Q: What does RPBE//rev-vdW-DF2 give for NH2NH adsorbed on Mo(110) precovered with 1.1 PhMe per nm² (slab cell with a surface area of 1.75 nm²) (remark: the same calculation in rev-vdW-DF2 missed its lab check on clean surfaces; the clean surface's cell may differ in width)?
A: The adsorption energy difference from the bare surface (positive if weaker) is 0.10 eV.

Task: estimate the r²SCAN+rVV10//rev-vdW-DF2 result for BH3 on Me-amd-precovered Ru(10-15) (2.4 Me-amd/nm²) (1.69 nm² cell, Me-amd: N,N'-dimethylacetamidinate) (remark: the same calculation in rev-vdW-DF2 missed its lab check on clean surfaces; the clean surface's cell may differ in width).
Answer: adsorption energy difference from the bare surface (positive if weaker) 0.27 eV